Relaxed structures from a DFT study of these cases:
- a Si vacancy with added 3 H near the interface of Si3N4 on Si(001)
- a Si vacancy near the interface of Si3N4 on Si(001)

They can include metastable forms and reference structures, such as a clean host or a free molecule. Learned potentials proposed many of the starting structures, and made any amorphous part.

A periodic cell (H21N72Si162, charge +1), relaxed in r2SCAN:
255
Lattice="11.5491 0 0 0 11.5491 0 0.5542 0.4135 28.1478" pbc="T T T"
N 6.862 3.537 0.028
Si 6.562 8.956 0.043
N 11.401 5.033 0.102
N 6.558 10.645 0.125
H 0.101 6.001 0.273
N 4.036 3.935 0.471
N 4.155 0.225 0.578
Si 9.716 0.464 0.794
Si 9.919 4.565 0.981
Si 9.719 8.476 0.967
Si 2.478 3.459 1.148
Si 5.641 3.8 1.213
Si 2.546 11.519 1.236
Si 2.81 7.721 1.319
Si 5.645 11.416 1.414
Si 5.207 7.834 1.54
Si 9.965 2.373 2.215
Si 2.12 5.661 2.34
Si 9.765 6.397 2.376
Si 5.881 5.809 2.504
Si 9.629 10.209 2.482
Si 5.991 1.917 2.575
Si 2.157 9.631 2.569
Si 2.263 1.803 2.705
Si 5.712 9.674 2.927
Si 8.035 2.158 3.719
Si 0.179 6.053 3.696
Si 0.196 2.144 3.784
Si 7.869 6.049 3.766
Si 0.094 9.879 3.761
Si 3.961 5.768 3.881
Si 7.821 9.844 3.946
Si 4.143 1.926 4.05
Si 3.832 9.73 4.212
Si 0.177 4.104 5.104
Si 7.924 4.075 5.108
Si 0.16 7.921 5.137
Si 0.16 0.218 5.186
Si 7.888 0.265 5.217
Si 7.846 7.882 5.235
Si 4.04 3.922 5.293
Si 3.941 7.695 5.309
Si 3.997 0.115 5.485
Si 6.014 4.023 6.548
Si 9.821 4.049 6.507
Si 9.801 7.851 6.546
Si 9.804 0.17 6.588
Si 2.057 4.024 6.554
Si 2.014 7.842 6.605
Si 5.922 7.834 6.586
Si 2.005 0.195 6.679
Si 6.005 0.177 6.67
Si 9.806 2.138 7.904
Si 2.049 5.925 7.946
Si 5.957 5.924 7.94
Si 9.807 5.936 7.926
Si 9.8 9.762 7.94
Si 2.032 2.144 7.974
Si 5.968 2.135 7.963
Si 5.962 9.748 7.96
Si 2.059 9.761 7.965
Si 4.002 2.143 9.279
Si 7.898 2.132 9.297
Si 11.679 2.14 9.336
Si 4.003 5.946 9.269
Si 7.874 5.934 9.288
Si 11.706 5.921 9.324
Si 7.874 9.729 9.322
Si 11.707 9.735 9.342
Si 4.012 9.762 9.292
Si 4.007 0.172 10.577
Si 7.883 0.169 10.591
Si 11.704 0.166 10.614
Si 7.863 4.045 10.686
Si 11.709 4.048 10.726
Si 3.99 4.057 10.66
Si 4.011 7.833 10.681
Si 7.876 7.805 10.708
Si 11.722 7.807 10.731
Si 2.097 0.189 11.94
Si 5.932 0.197 11.913
Si 5.901 4.059 12.023
Si 9.774 4.076 12.05
Si 9.786 11.664 11.959
Si 2.108 4.068 12.077
Si 2.116 7.808 12.104
Si 5.927 7.782 12.064
Si 9.788 7.774 12.087
Si 9.77 2.075 13.225
Si 6.034 9.819 13.23
Si 2.123 2.087 13.329
Si 5.869 2.094 13.306
Si 9.806 9.746 13.339
Si 2.065 9.838 13.304
Si 5.893 5.879 13.536
Si 2.136 5.912 13.585
Si 9.785 5.906 13.56
Si 7.837 2.018 14.527
Si 11.686 2.074 14.544
Si 4.074 9.905 14.508
Si 7.878 9.705 14.68
Si 11.713 9.753 14.709
Si 3.975 2.196 14.815
Si 7.812 5.829 14.909
Si 11.738 5.913 14.942
Si 4.043 5.88 15.075
Si 4.326 11.741 15.899
Si 7.899 11.705 15.896
Si 11.567 11.759 15.911
Si 4.165 8.139 15.956
Si 7.858 3.733 16.081
Si 11.7 3.816 16.087
Si 7.8 7.837 16.156
Si 11.84 7.932 16.219
H 1.355 0.36 16.571
Si 3.988 3.827 16.594
H 9.633 9.787 17.096
Si 9.707 0.71 17.318
Si 9.792 3.18 17.295
Si 9.766 8.305 17.315
Si 2.382 8.519 17.352
Si 6.095 11.663 17.444
Si 5.935 8.483 17.47
H 1.907 10.779 17.538
Si 6.168 3.211 17.651
Si 1.794 3.463 17.749
H 2.284 1.192 18.23
N 2.18 10.055 18.2
N 6.134 10.091 18.188
N 6.303 1.527 18.465
N 1.68 1.909 18.615
N 2.768 7.341 18.55
N 5.654 7.331 18.734
H 6.395 6.643 18.842
N 9.79 4.025 18.879
N 1.28 4.654 18.948
H 11.585 7.241 18.942
H 6.832 10.04 18.941
N 6.633 4.323 18.95
Si 4.18 6.791 19.417
N 11.173 9.927 19.43
Si 9.98 11.19 19.439
N 3.994 5.063 19.454
Si 1.366 7.327 19.572
Si 9.857 8.747 19.62
Si 8.213 4.081 19.682
Si 1.308 10.153 19.738
Si 11.308 4.306 19.778
Si 0.823 1.443 20.089
N 8.793 10.116 20.137
N 10.715 0.919 20.246
Si 6.431 1.679 20.241
Si 5.35 4.276 20.201
Si 2.437 4.902 20.304
H 10.082 1.681 20.466
N 1.694 8.753 20.534
N 7.826 2.633 20.625
N 5.099 2.677 20.694
N 0.507 3.004 20.686
N 1.657 11.561 20.737
N 1.747 6.355 20.874
H 4.029 10.254 20.871
N 9.304 7.788 20.977
N 8.377 5.072 21.088
H 6.133 8.631 21.081
N 4.177 7.159 21.186
N 10.932 5.117 21.287
N 6.008 0.559 21.521
Si 2.611 7.748 21.543
H 6.52 5.758 21.608
Si 8.368 9.238 21.603
N 5.775 5.074 21.674
Si 9.578 6.182 21.688
N 6.643 9.231 21.727
N 3.089 4.372 21.832
N 4.005 10.393 21.883
Si 8.293 3.613 22.005
Si 11.244 3.542 22.073
Si 4.884 1.789 22.166
Si 4.288 5.694 22.227
Si 2.666 11.472 22.216
Si 5.715 10.57 22.303
N 3.168 1.577 22.373
N 9.784 2.808 22.386
H 11.605 8.794 22.512
H 11.024 11.594 22.801
Si 2.503 3.108 22.856
N 11.315 7.986 23.051
N 2.426 8.089 23.125
N 0.816 3.055 23.231
N 8.978 9.558 23.232
N 9.278 6.443 23.419
N 7.987 3.827 23.715
N 5.442 2.037 23.819
Si 9.826 8.101 23.836
N 2.097 10.843 23.792
N 10.896 11.544 23.811
N 8.225 0.957 23.857
Si 9.103 2.43 23.908
N 4.22 5.95 23.926
Si 1.113 7.437 23.934
N 6.062 10.825 24.009
N 1.357 5.794 24.1
Si 9.235 11.097 24.182
H 4.44 7.927 24.251
Si 2.676 9.257 24.326
Si 6.592 0.887 24.448
N 3.083 3.532 24.39
H 0.597 5.29 24.547
Si 8.388 5.346 24.485
N 4.31 8.83 24.698
Si 2.824 5.208 24.756
Si 0.805 11.548 24.77
Si 11.979 2.749 24.852
N 7.038 6.314 24.893
Si 5.495 5.646 25.03
N 10.272 2.522 25.08
Si 4.47 2.801 25.078
N 1.412 8.44 25.33
Si 5.566 9.774 25.296
N 1.297 1.491 25.534
N 10.102 8.406 25.558
N 5.242 4.143 25.8
N 11.944 4.09 25.913
N 8.814 10.847 25.857
N 9.116 4.905 26.014
N 11.895 10.72 26.142
N 6.579 1.014 26.191
N 3.928 1.734 26.32
Si 10.301 3.737 26.255
N 6.986 8.848 26.287
Si 11.67 9.042 26.263
Si 8.824 9.234 26.356
N 2.813 5.343 26.496
Si 6.766 7.084 26.453
N 4.752 10.584 26.527
N 5.191 6.525 26.581
Si 2.308 1.721 26.942
Si 8.004 0.397 27.033
Si 5.039 0.638 27.004
H 4.037 10.043 26.996
Si 4.441 5.067 27.079
Si 1.416 4.58 27.168
H 10.243 3.268 27.637
Si 8.582 5.094 27.684
N 7.787 6.592 27.7
Si 12 11.081 27.821
N 9.035 1.337 27.903
N 2.055 3.183 27.943
H 2.981 8.316 28.037
N 11.607 9.255 28.029
N 2.038 11.886 27.995
H 7.757 2.983 28.117
H 8.387 7.321 28.077
N 8.845 9.009 28.066

A periodic cell (H21N72Si162, net moment 1 μB), relaxed in r2SCAN:
255
Lattice="11.5491 0 0 0 11.5491 0 0.5542 0.4135 28.1478" pbc="T T T"
N 6.866 3.533 0.029
Si 6.566 8.951 0.044
N 11.404 5.029 0.101
N 6.56 10.639 0.124
H 0.112 5.992 0.283
N 4.041 3.931 0.472
N 4.16 0.221 0.577
Si 9.719 0.46 0.797
Si 9.922 4.562 0.984
Si 9.722 8.472 0.97
Si 2.483 3.456 1.15
Si 5.646 3.796 1.216
Si 2.551 11.515 1.238
Si 2.817 7.719 1.323
Si 5.649 11.412 1.415
Si 5.213 7.831 1.543
Si 9.969 2.369 2.217
Si 2.127 5.659 2.343
Si 9.771 6.393 2.379
Si 5.887 5.806 2.508
Si 9.635 10.206 2.483
Si 5.996 1.913 2.577
Si 2.165 9.63 2.571
Si 2.269 1.798 2.706
Si 5.718 9.673 2.928
Si 8.039 2.156 3.723
Si 0.186 6.051 3.701
Si 0.202 2.141 3.786
Si 7.875 6.046 3.771
Si 0.102 9.877 3.764
Si 3.967 5.766 3.886
Si 7.827 9.842 3.95
Si 4.148 1.923 4.053
Si 3.84 9.727 4.215
Si 0.185 4.101 5.106
Si 7.931 4.072 5.113
Si 0.169 7.92 5.14
Si 0.167 0.215 5.19
Si 7.895 0.262 5.222
Si 7.854 7.881 5.24
Si 4.047 3.919 5.297
Si 3.948 7.694 5.314
Si 4.005 0.113 5.489
Si 9.831 4.046 6.51
Si 9.811 7.85 6.549
Si 9.812 0.168 6.594
Si 2.064 4.021 6.56
Si 6.02 4.021 6.555
Si 2.022 7.839 6.612
Si 5.929 7.832 6.593
Si 2.014 0.192 6.685
Si 6.012 0.175 6.678
Si 9.814 2.137 7.91
Si 5.966 5.924 7.947
Si 9.819 5.935 7.925
Si 9.807 9.759 7.947
Si 2.04 2.142 7.983
Si 5.976 2.134 7.972
Si 2.056 5.922 7.954
Si 5.97 9.748 7.969
Si 2.067 9.759 7.973
Si 4.01 2.14 9.29
Si 7.909 2.131 9.304
Si 11.687 2.136 9.344
Si 4.011 5.945 9.278
Si 7.889 5.935 9.288
Si 11.714 5.918 9.331
Si 7.883 9.73 9.331
Si 11.715 9.734 9.349
Si 4.02 9.764 9.303
Si 4.017 0.172 10.595
Si 7.888 0.17 10.601
Si 11.713 0.163 10.626
Si 11.717 4.046 10.735
Si 4.002 4.056 10.671
Si 7.875 4.053 10.685
Si 4.021 7.833 10.691
Si 7.883 7.801 10.713
Si 11.73 7.803 10.738
Si 5.946 0.202 11.928
Si 2.103 0.188 11.956
Si 5.922 4.059 12.027
Si 9.794 11.661 11.967
Si 2.116 4.061 12.087
Si 9.782 4.068 12.059
Si 2.123 7.813 12.111
Si 5.939 7.794 12.072
Si 9.795 7.774 12.093
Si 9.773 2.068 13.24
Si 2.136 2.087 13.349
Si 5.867 2.109 13.316
Si 2.081 9.835 13.324
Si 6.012 9.825 13.252
Si 9.803 9.742 13.352
Si 5.899 5.885 13.535
Si 2.143 5.911 13.588
Si 9.791 5.904 13.566
Si 7.84 2.008 14.535
Si 4.08 9.943 14.536
Si 11.693 2.06 14.553
Si 7.876 9.718 14.686
Si 11.717 9.754 14.713
Si 4.003 2.165 14.809
Si 7.816 5.83 14.914
Si 11.745 5.912 14.947
Si 4.049 5.883 15.08
Si 7.897 11.707 15.931
Si 11.579 11.751 15.935
Si 4.159 8.148 15.95
Si 4.185 11.744 16.017
Si 7.86 3.731 16.082
Si 11.703 3.809 16.088
Si 7.791 7.843 16.157
Si 11.843 7.933 16.226
H 1.346 0.343 16.613
Si 3.991 3.811 16.569
H 9.639 9.782 17.108
Si 9.716 0.704 17.309
Si 9.795 3.173 17.293
Si 9.762 8.297 17.312
Si 2.387 8.516 17.364
Si 6.083 11.665 17.405
Si 5.921 8.49 17.47
Si 6.164 3.204 17.648
H 2.108 10.81 17.6
Si 1.802 3.457 17.745
H 2.299 1.199 18.228
N 2.211 10.032 18.245
N 6.114 10.094 18.184
N 6.291 1.529 18.462
N 1.692 1.908 18.624
N 2.755 7.327 18.561
N 5.648 7.33 18.736
H 6.376 6.625 18.811
N 9.792 4.019 18.882
H 6.843 10.049 18.907
N 6.633 4.322 18.951
N 1.284 4.646 18.951
H 11.569 7.221 18.958
Si 4.176 6.787 19.417
N 11.174 9.919 19.432
Si 9.983 11.186 19.427
N 3.995 5.059 19.463
Si 1.355 7.311 19.579
Si 9.86 8.74 19.615
Si 8.213 4.076 19.678
Si 1.306 10.141 19.745
Si 11.31 4.299 19.777
Si 0.826 1.435 20.086
N 8.796 10.111 20.136
N 10.719 0.908 20.25
Si 6.426 1.675 20.226
Si 5.355 4.274 20.201
Si 2.439 4.893 20.305
H 10.086 1.676 20.447
N 7.824 2.628 20.625
N 1.667 8.737 20.552
N 5.101 2.678 20.7
N 0.508 2.995 20.688
N 1.656 11.553 20.745
N 1.743 6.34 20.882
H 4.027 10.242 20.872
N 9.31 7.784 20.982
H 6.149 8.654 21.047
N 8.377 5.066 21.088
N 4.172 7.155 21.19
N 10.931 5.109 21.29
N 6.008 0.557 21.519
Si 2.604 7.735 21.545
H 6.516 5.762 21.607
Si 8.373 9.236 21.598
N 5.778 5.072 21.678
Si 9.578 6.176 21.685
N 6.647 9.226 21.727
N 3.09 4.365 21.837
N 4.006 10.387 21.884
Si 8.292 3.606 22.001
Si 11.244 3.534 22.071
Si 4.888 1.786 22.164
Si 4.288 5.69 22.225
Si 2.668 11.467 22.213
Si 5.718 10.567 22.296
N 3.172 1.57 22.378
N 9.784 2.802 22.388
H 11.608 8.766 22.486
H 11.027 11.59 22.801
Si 2.504 3.101 22.857
N 11.319 7.981 23.058
N 2.429 8.081 23.13
N 0.817 3.05 23.233
N 8.979 9.554 23.233
N 9.278 6.438 23.419
N 7.988 3.821 23.716
N 5.444 2.032 23.821
Si 9.827 8.097 23.833
N 2.101 10.837 23.794
N 10.899 11.539 23.811
N 8.228 0.952 23.858
Si 9.104 2.427 23.908
N 4.221 5.944 23.928
Si 1.116 7.433 23.938
N 6.065 10.82 24.007
N 1.359 5.79 24.107
H 4.444 7.925 24.246
Si 9.237 11.091 24.18
Si 2.679 9.252 24.326
Si 6.594 0.882 24.446
N 3.083 3.525 24.393
H 0.597 5.283 24.549
Si 8.39 5.341 24.483
N 4.313 8.824 24.7
Si 2.827 5.202 24.757
Si 0.809 11.542 24.77
Si 11.981 2.743 24.853
N 7.04 6.308 24.894
Si 5.496 5.64 25.029
N 10.273 2.517 25.081
Si 4.473 2.795 25.077
N 1.416 8.435 25.335
Si 5.569 9.77 25.293
N 1.299 1.486 25.536
N 10.105 8.4 25.558
N 5.245 4.138 25.801
N 11.946 4.082 25.916
N 8.817 10.841 25.857
N 9.118 4.901 26.013
N 11.896 10.716 26.143
N 6.582 1.008 26.19
N 3.931 1.729 26.32
Si 10.303 3.732 26.255
N 6.99 8.842 26.287
Si 11.672 9.038 26.264
Si 8.827 9.228 26.357
N 2.816 5.337 26.498
Si 6.769 7.079 26.452
N 4.756 10.579 26.525
N 5.194 6.519 26.582
Si 2.312 1.716 26.942
Si 5.043 0.632 27.004
H 4.041 10.037 26.994
Si 8.008 11.94 27.033
Si 4.444 5.061 27.08
Si 1.419 4.574 27.17
H 10.242 3.262 27.637
Si 8.587 5.09 27.684
N 7.791 6.588 27.698
Si 12.003 11.078 27.822
N 9.038 1.33 27.904
N 2.06 3.178 27.944
H 2.99 8.315 28.04
N 11.609 9.251 28.03
N 2.043 11.881 27.995
H 7.761 2.979 28.12
H 8.389 7.317 28.078
N 8.849 9.004 28.067

A periodic cell (H21N72Si162, charge +3), relaxed in r2SCAN:
255
Lattice="11.5491 0 0 0 11.5491 0 0.5542 0.4135 28.1478" pbc="T T T"
N 6.836 3.545 0.033
Si 6.561 8.964 0.029
N 11.393 5.047 0.12
N 6.562 10.654 0.138
H 0.029 6.035 0.248
N 4.012 3.972 0.446
N 4.141 0.234 0.561
Si 9.717 0.435 0.798
Si 9.744 8.462 0.908
Si 9.911 4.544 0.977
Si 2.46 3.483 1.132
Si 5.609 3.811 1.21
Si 2.533 11.538 1.22
Si 2.805 7.724 1.341
Si 5.625 11.418 1.407
Si 5.211 7.836 1.545
Si 9.948 2.344 2.259
Si 2.11 5.669 2.379
Si 9.755 6.379 2.406
Si 5.865 5.804 2.53
Si 9.638 10.149 2.504
Si 5.968 1.919 2.586
Si 2.147 9.636 2.585
Si 2.254 1.819 2.709
Si 5.701 9.668 2.94
Si 0.163 6.003 3.733
Si 0.194 2.107 3.816
Si 8.012 2.125 3.753
Si 7.861 6.012 3.798
Si 0.088 9.839 3.795
Si 3.953 5.738 3.917
Si 7.811 9.811 3.965
Si 4.128 1.898 4.068
Si 3.821 9.711 4.233
Si 0.15 0.179 5.236
Si 7.913 4.034 5.163
Si 0.158 4.058 5.17
Si 0.142 7.879 5.193
Si 7.885 0.226 5.26
Si 4.024 3.887 5.334
Si 3.938 7.663 5.348
Si 7.835 7.846 5.281
Si 3.989 0.084 5.521
Si 9.795 0.114 6.644
Si 2.052 3.961 6.612
Si 5.998 3.964 6.598
Si 9.807 3.973 6.584
Si 5.912 7.78 6.64
Si 9.783 7.792 6.606
Si 2.002 0.14 6.726
Si 5.997 0.123 6.715
Si 2.006 7.787 6.651
Si 2.031 2.077 8.041
Si 5.952 2.076 8.024
Si 9.79 2.054 8.003
Si 2.043 5.864 8.005
Si 5.937 5.858 8
Si 9.784 5.869 7.999
Si 2.059 9.706 8.019
Si 5.951 9.695 8.017
Si 9.787 9.704 8.007
Si 3.991 5.868 9.343
Si 7.864 2.038 9.388
Si 11.692 2.048 9.418
Si 3.998 2.054 9.362
Si 7.849 5.834 9.367
Si 11.7 5.842 9.388
Si 4.006 9.683 9.358
Si 7.857 9.652 9.39
Si 11.705 9.655 9.396
Si 3.987 3.974 10.741
Si 4 11.627 10.671
Si 7.803 11.619 10.693
Si 11.729 11.613 10.699
Si 7.854 3.944 10.789
Si 11.726 3.963 10.8
Si 7.832 7.716 10.769
Si 11.726 7.73 10.791
Si 3.999 7.756 10.755
Si 9.763 11.616 11.967
Si 5.888 3.908 12.13
Si 9.803 3.988 12.143
Si 9.767 7.686 12.109
Si 2.118 11.595 12.068
Si 5.872 11.569 12.088
Si 2.119 3.966 12.181
Si 2.113 7.715 12.189
Si 5.899 7.683 12.162
Si 9.8 1.97 13.316
Si 9.701 9.69 13.284
Si 5.802 1.945 13.44
Si 2.142 1.967 13.422
Si 5.873 9.629 13.482
Si 2.087 9.691 13.475
Si 5.912 5.763 13.598
Si 9.838 5.857 13.626
Si 2.181 5.83 13.683
Si 7.833 1.934 14.565
Si 11.571 9.754 14.625
Si 11.732 1.97 14.66
Si 7.867 9.655 14.73
Si 7.854 5.751 14.949
Si 3.982 9.561 14.944
Si 3.937 1.889 14.969
Si 11.796 5.919 15.056
Si 4.108 5.687 15.18
Si 7.811 11.649 15.966
Si 11.519 11.642 16.026
Si 7.878 3.662 16.1
Si 11.729 3.77 16.127
Si 7.949 7.773 16.155
Si 11.755 8.078 16.239
Si 3.904 11.466 16.33
Si 4.318 7.685 16.513
H 2.398 8.769 16.525
Si 4.016 3.642 16.605
N 1.575 8.968 17.119
Si 9.634 0.655 17.341
Si 9.811 3.151 17.325
H 9.578 9.744 17.293
Si 1.731 10.818 17.319
Si 9.794 8.256 17.431
Si 6.022 11.589 17.485
Si 6.257 8.4 17.607
Si 6.191 3.145 17.674
Si 1.839 3.417 17.761
H 0.776 7.045 18.092
N 3.555 7.459 18.094
N 6.256 10.041 18.254
H 2.448 1.229 18.467
N 6.292 1.48 18.494
N 1.706 1.885 18.682
Si 1.96 7.766 18.708
N 9.811 4.073 18.87
N 6.67 4.282 18.941
N 1.322 4.639 18.899
N 6.128 7.326 18.962
H 6.934 10.077 19.026
N 4.107 5.149 19.396
Si 4.552 6.834 19.386
H 6.949 7.006 19.456
Si 9.944 11.163 19.454
N 11.182 9.881 19.611
Si 1.28 10.342 19.583
Si 8.241 4.091 19.672
Si 11.339 4.413 19.74
Si 9.838 8.721 19.71
N 2.332 9.113 19.899
Si 0.709 1.554 20.066
Si 2.481 5.19 20.096
Si 6.449 1.71 20.238
Si 5.392 4.321 20.184
N 1.875 6.778 20.225
N 8.774 10.108 20.172
N 10.652 0.925 20.262
H 9.988 1.679 20.433
N 7.864 2.636 20.625
N 0.412 3.07 20.649
N 5.129 2.739 20.697
H 3.96 10.333 20.899
N 9.197 7.79 21.02
N 1.443 11.626 20.955
N 8.388 5.083 21.091
N 4.253 7.287 21.116
H 6.065 8.687 21.12
Si 2.674 7.982 21.165
N 10.983 5.236 21.265
N 6.036 0.631 21.547
H 0.599 11.344 21.47
Si 8.309 9.259 21.637
N 2.939 4.649 21.722
N 5.734 5.138 21.677
H 6.529 5.765 21.691
Si 9.57 6.21 21.702
N 6.593 9.288 21.752
N 3.999 10.549 21.897
Si 8.288 3.63 22.004
Si 11.219 3.636 22.046
Si 4.923 1.878 22.166
Si 4.251 5.847 22.164
N 3.181 1.74 22.297
Si 5.716 10.655 22.311
Si 2.734 11.641 22.317
N 9.788 2.868 22.405
H 11.44 8.876 22.43
Si 2.484 3.296 22.739
N 2.297 8.301 22.776
H 10.887 0.439 22.868
N 11.221 8.02 22.924
N 0.816 3.142 23.182
N 8.937 9.586 23.255
N 9.276 6.443 23.439
N 7.959 3.85 23.716
Si 1.1 7.531 23.696
N 5.433 2.084 23.828
Si 9.788 8.114 23.822
N 2.117 10.985 23.797
N 10.877 11.602 23.811
N 8.227 1.005 23.875
Si 9.097 2.486 23.922
N 4.188 6.083 23.885
N 1.362 5.907 24.002
N 6.055 10.888 24.017
Si 2.653 9.335 24.126
H 4.4 7.965 24.175
Si 9.214 11.129 24.191
N 3.095 3.648 24.287
Si 6.59 0.942 24.462
Si 8.36 5.364 24.49
H 0.574 5.452 24.458
N 4.268 8.902 24.555
Si 2.803 5.314 24.708
Si 11.992 2.847 24.811
Si 0.792 11.636 24.767
N 7.022 6.354 24.886
Si 4.438 2.876 25.04
Si 5.458 5.729 24.992
N 10.289 2.586 25.068
N 1.397 8.524 25.108
Si 5.514 9.81 25.252
N 1.281 1.577 25.52
N 10.112 8.437 25.524
N 5.207 4.22 25.761
N 11.941 4.194 25.868
N 8.813 10.873 25.866
N 9.085 4.924 26.026
N 11.912 10.75 26.108
N 6.574 1.049 26.208
Si 10.312 3.797 26.242
Si 11.698 9.064 26.161
N 3.912 1.798 26.296
N 6.977 8.875 26.281
Si 8.826 9.252 26.338
Si 6.75 7.117 26.447
N 2.788 5.405 26.459
N 4.72 10.616 26.498
N 5.159 6.595 26.559
Si 2.294 1.774 26.928
H 3.971 10.099 26.94
Si 7.997 0.414 27.04
Si 5.015 0.677 26.976
Si 1.406 4.638 27.143
Si 4.418 5.126 27.05
H 10.286 3.311 27.631
Si 8.548 5.108 27.687
N 7.752 6.605 27.707
Si 12.006 11.076 27.791
N 9.041 1.341 27.925
N 2.037 3.234 27.922
N 8.852 9.015 28.047
N 11.629 9.242 27.956
N 2.024 11.927 27.978
H 7.724 2.991 28.112
H 8.359 7.326 28.086
H 2.967 8.295 28.059
